Simulation summary

r2SCAN shifted to the HSE06 gap gives SrHCl$_3$ (P2$_1$/c, No. 14) a long-wavelength refractive index of 1.69, a high-frequency dielectric constant ε$_∞$ of 2.85, a refractive index at 589 nm of 1.71, a birefringence in the long-wavelength limit of 0.130, a birefringence value (Δn) at λ = 589 nm of 0.138 and an Abbe number of 47.
r2SCAN+rVV10 shifted to the HSE06 gap gives PdFrH (Cmcm, No. 63) a long-wavelength refractive index of 2.37, a high-frequency dielectric constant ε$_∞$ of 5.61, a refractive index at 589 nm of 2.81, a birefringence in the long-wavelength limit of 0.182, a birefringence value (Δn) at λ = 589 nm of 0.617 and an optical absorption edge at 1 μm⁻¹ (direct transitions only) of 1.98 eV.
r2SCAN shifted to the HSE06 gap predicts that orthorhombic CoNa2Se2 (Ibam, orthorhombic) has a long-wavelength refractive index of 2.12, a high-frequency dielectric constant ε$_∞$ of 4.50, a refractive index at 589 nm of 2.24, a birefringence in the long-wavelength limit of 0.163, a birefringence value (Δn) at λ = 589 nm of 0.216 and an Abbe number of 11.
r2SCAN+rVV10 shifted to the HSE06 gap gives CrCsP$_2$OS$_6$ (C2, No. 5) a long-wavelength refractive index of 2.26, a high-frequency dielectric constant ε$_∞$ of 5.12, a refractive index at 589 nm of 2.46, a birefringence in the long-wavelength limit of 0.245, a birefringence value (Δn) at λ = 589 nm of 0.500 and an optical absorption edge at 1 μm⁻¹ (direct transitions only) of 1.36 eV.
r2SCAN+U shifted to the HSE06 gap predicts that MgCr2O4 (Fd-3m) has a long-wavelength refractive index of 1.98, a high-frequency dielectric constant ε$_∞$ of 3.92, a refractive index at 589 nm of 2.02, an Abbe number of 36, an optical absorption edge at 1 μm⁻¹ (direct transitions only) of 5.10 eV and a calculated absorption threshold measured from the band-gap energy of 0.36 eV. As measured, MgCr2O4 (Fd-3m) has a refractive index of 2 (picrochromite, cubic, at 589 nm).
r2SCAN shifted to the HSE06 gap+SOC predicts that Sn$_2$BiYO$_7$ (Imma, No. 74) has a long-wavelength refractive index of 2.14, a high-frequency dielectric constant ε$_∞$ of 4.60, a refractive index at 589 nm of 2.21, a birefringence in the long-wavelength limit of 0.021, a birefringence value (Δn) at λ = 589 nm of 0.027 and an Abbe number of 22.
r2SCAN shifted to the HSE06 gap predicts that VPaSr$_2$S$_6$ (P2$_1$/c, No. 14) has a long-wavelength refractive index of 2.63, a high-frequency dielectric constant ε$_∞$ of 6.89, a refractive index at 589 nm of 2.61, a birefringence in the long-wavelength limit of 0.092, a birefringence value (Δn) at λ = 589 nm of 0.284 and an optical absorption edge at 1 μm⁻¹ (direct transitions only) of 1.87 eV.
r2SCAN+rVV10 shifted to the HSE06 gap predicts that Bi4O4I3Cl (Amm2) has a long-wavelength refractive index of 2.56, a high-frequency dielectric constant ε$_∞$ of 6.53, a refractive index at 589 nm of 2.73, a birefringence in the long-wavelength limit of 0.214, a birefringence value (Δn) at λ = 589 nm of 0.269 and an optical absorption edge at 1 μm⁻¹ (direct transitions only) of 2.90 eV.
r2SCAN+rVV10 shifted to the HSE06 gap gives C$_{15}$H$_{12}$Cl$_2$N$_2$ (P-1, No. 2) a long-wavelength refractive index of 1.80, a high-frequency dielectric constant ε$_∞$ of 3.22, a refractive index at 589 nm of 1.84, a birefringence in the long-wavelength limit of 0.107, a birefringence value (Δn) at λ = 589 nm of 0.118 and an Abbe number of 24.
r2SCAN+rVV10 shifted to the HSE06 gap predicts that C$_8$H$_{16}$N$_6$O$_6$S$_2$ (P-1, No. 2) has a long-wavelength refractive index of 1.69, a high-frequency dielectric constant ε$_∞$ of 2.84, a refractive index at 589 nm of 1.71, a birefringence in the long-wavelength limit of 0.234, a birefringence value (Δn) at λ = 589 nm of 0.259 and an Abbe number of 34.
r2SCAN shifted to the HSE06 gap gives Fr3Cm(PO4)2 (P-3m1) a long-wavelength refractive index of 1.71, a high-frequency dielectric constant ε$_∞$ of 2.93, a refractive index at 589 nm of 1.73, a birefringence in the long-wavelength limit of 0.026, a birefringence value (Δn) at λ = 589 nm of 0.028 and an Abbe number of 64.
r2SCAN shifted to the HSE06 gap gives Ag$_2$C$_2$O$_5$ (P1, No. 1) a long-wavelength refractive index of 1.79, a high-frequency dielectric constant ε$_∞$ of 3.21, a refractive index at 589 nm of 1.82, a birefringence in the long-wavelength limit of 0.232, a birefringence value (Δn) at λ = 589 nm of 0.246 and an Abbe number of 40.
r2SCAN+rVV10 shifted to the HSE06 gap gives CrBa$_4$As$_4$ (P4$_2$/nmc, No. 137) a long-wavelength refractive index of 3.21, a high-frequency dielectric constant ε$_∞$ of 10.3, a refractive index at 589 nm of 3.16, a birefringence in the long-wavelength limit of 0.213, a birefringence value (Δn) at λ = 589 nm of 0.383 and an optical absorption edge at 1 μm⁻¹ (direct transitions only) of 0.85 eV.
r2SCAN+U+rVV10 shifted to the HSE06 gap predicts that CsKCo2Br8 (P-1) has a long-wavelength refractive index of 1.96, a high-frequency dielectric constant ε$_∞$ of 3.84, a refractive index at 589 nm of 2.39, a birefringence in the long-wavelength limit of 0.029, a birefringence value (Δn) at λ = 589 nm of 0.165 and an optical absorption edge at 1 μm⁻¹ (direct transitions only) of 2.18 eV.
r2SCAN+U+rVV10 shifted to the HSE06 gap predicts that Cr2MoO8 (Cmm2) has a long-wavelength refractive index of 2.38, a high-frequency dielectric constant ε$_∞$ of 5.68, a refractive index at 589 nm of 2.60, a birefringence in the long-wavelength limit of 0.221, a birefringence value (Δn) at λ = 589 nm of 0.350 and an optical absorption edge at 1 μm⁻¹ (direct transitions only) of 2.60 eV.
r2SCAN shifted to the HSE06 gap predicts that rhombohedral TlSO3Cl (R-3m, rhombohedral) has a long-wavelength refractive index of 1.84, a high-frequency dielectric constant ε$_∞$ of 3.37, a refractive index at 589 nm of 1.87, a birefringence in the long-wavelength limit of 0.112, a birefringence value (Δn) at λ = 589 nm of 0.130 and an Abbe number of 33.
r2SCAN+rVV10 shifted to the HSE06 gap predicts that CeAgRbBr$_6$ (P-31c, No. 163) has a long-wavelength refractive index of 1.93, a high-frequency dielectric constant ε$_∞$ of 3.74, a refractive index at 589 nm of 2.27, a birefringence in the long-wavelength limit of 0.116, a birefringence value (Δn) at λ = 589 nm of 0.434 and an optical absorption edge at 1 μm⁻¹ (direct transitions only) of 1.95 eV.
r2SCAN shifted to the HSE06 gap gives PuLa$_3$K$_4$O$_8$ (R-3m, No. 166) a long-wavelength refractive index of 1.86, a high-frequency dielectric constant ε$_∞$ of 3.47, a refractive index at 589 nm of 1.92, a birefringence in the long-wavelength limit of 0.123, a birefringence value (Δn) at λ = 589 nm of 0.150 and an optical absorption edge at 1 μm⁻¹ (direct transitions only) of 2.74 eV.
r2SCAN+rVV10 shifted to the HSE06 gap gives C$_{10}$H$_6$CdN$_{12}$ (I4$_1$/amd, No. 141) a long-wavelength refractive index of 1.77, a high-frequency dielectric constant ε$_∞$ of 3.14, a refractive index at 589 nm of 1.82, a birefringence in the long-wavelength limit of 0.296, a birefringence value (Δn) at λ = 589 nm of 0.341 and an Abbe number of 23.
r2SCAN+rVV10 shifted to the HSE06 gap gives Sr$_3$GeSe$_4$ (Pmn2$_1$, No. 31) a long-wavelength refractive index of 2.45, a high-frequency dielectric constant ε$_∞$ of 6.00, a refractive index at 589 nm of 2.68, a birefringence in the long-wavelength limit of 0.052, a birefringence value (Δn) at λ = 589 nm of 0.032 and an optical absorption edge at 1 μm⁻¹ (direct transitions only) of 2.51 eV.
r2SCAN+U shifted to the HSE06 gap gives Ba3CeNi2O8 (P-3m1) a long-wavelength refractive index of 2.09, a high-frequency dielectric constant ε$_∞$ of 4.35, a refractive index at 589 nm of 2.19, a birefringence in the long-wavelength limit of 0.209, a birefringence value (Δn) at λ = 589 nm of 0.252 and an Abbe number of 13.
r2SCAN shifted to the HSE06 gap gives magnesium selenate (MgSeO$_4$) (I-4, No. 82) a long-wavelength refractive index of 1.49, a high-frequency dielectric constant ε$_∞$ of 2.22, a refractive index at 589 nm of 1.50, a birefringence in the long-wavelength limit of 0.013, a birefringence value (Δn) at λ = 589 nm of 0.014 and an Abbe number of 57.
r2SCAN+U shifted to the HSE06 gap predicts that Tl2NiGeO6 (C2/m) has a long-wavelength refractive index of 2.34, a high-frequency dielectric constant ε$_∞$ of 5.48, a refractive index at 589 nm of 2.58, a birefringence in the long-wavelength limit of 0.171, a birefringence value (Δn) at λ = 589 nm of 0.141 and an optical absorption edge at 1 μm⁻¹ (direct transitions only) of 2.09 eV.
r2SCAN+rVV10 shifted to the HSE06 gap gives YK$_2$RbCl$_6$ (R3, No. 146) a long-wavelength refractive index of 1.58, a high-frequency dielectric constant ε$_∞$ of 2.50, a refractive index at 589 nm of 1.60, a birefringence in the long-wavelength limit of 0.005, a birefringence value (Δn) at λ = 589 nm of 0.005 and an Abbe number of 44.
r2SCAN shifted to the HSE06 gap+SOC gives TaUCsO$_6$ (Imma, No. 74) a long-wavelength refractive index of 2.00, a high-frequency dielectric constant ε$_∞$ of 4.01, a refractive index at 589 nm of 2.06, a birefringence in the long-wavelength limit of 0.023, a birefringence value (Δn) at λ = 589 nm of 0.026 and an Abbe number of 22.
r2SCAN shifted to the HSE06 gap gives Zn2(TeO3)F2 (Pnma) a long-wavelength refractive index of 1.87, a high-frequency dielectric constant ε$_∞$ of 3.50, a refractive index at 589 nm of 1.91, a birefringence in the long-wavelength limit of 0.086, a birefringence value (Δn) at λ = 589 nm of 0.094 and an Abbe number of 35.
r2SCAN shifted to the HSE06 gap gives SrZrP$_2$O$_8$ (C2/m, No. 12) a long-wavelength refractive index of 1.68, a high-frequency dielectric constant ε$_∞$ of 2.82, a refractive index at 589 nm of 1.70, a birefringence in the long-wavelength limit of 0.047, a birefringence value (Δn) at λ = 589 nm of 0.050 and an Abbe number of 54.
r2SCAN shifted to the HSE06 gap gives strontium tin oxide (SrSnO$_3$) (C2/m, No. 12) a long-wavelength refractive index of 1.86, a high-frequency dielectric constant ε$_∞$ of 3.45, a refractive index at 589 nm of 1.89, a birefringence in the long-wavelength limit of 0.051, a birefringence value (Δn) at λ = 589 nm of 0.056 and an Abbe number of 34.
r2SCAN shifted to the HSE06 gap predicts that La$_2$GeMoO$_8$ (I-4, No. 82) has a long-wavelength refractive index of 2.05, a high-frequency dielectric constant ε$_∞$ of 4.22, a refractive index at 589 nm of 2.11, a birefringence in the long-wavelength limit of 0.057, a birefringence value (Δn) at λ = 589 nm of 0.067 and an Abbe number of 28.
r2SCAN shifted to the HSE06 gap predicts that Nd$_2$SiO$_4$Se (Pbcm, No. 57) has a long-wavelength refractive index of 2.18, a high-frequency dielectric constant ε$_∞$ of 4.75, a refractive index at 589 nm of 2.26, a birefringence in the long-wavelength limit of 0.040, a birefringence value (Δn) at λ = 589 nm of 0.028 and an Abbe number of 19.
r2SCAN shifted to the HSE06 gap predicts that Tl2Sn(PO4)2 (P-3) has a long-wavelength refractive index of 1.80, a high-frequency dielectric constant ε$_∞$ of 3.25, a refractive index at 589 nm of 1.84, a birefringence in the long-wavelength limit of 0.010, a birefringence value (Δn) at λ = 589 nm of 0.014 and an Abbe number of 33.
r2SCAN+rVV10 shifted to the HSE06 gap predicts that CuPbRbS$_2$ (P2/c, No. 13) has a long-wavelength refractive index of 2.49, a high-frequency dielectric constant ε$_∞$ of 6.20, a refractive index at 589 nm of 2.81, a birefringence in the long-wavelength limit of 0.330, a birefringence value (Δn) at λ = 589 nm of 0.563 and an optical absorption edge at 1 μm⁻¹ (direct transitions only) of 2.39 eV.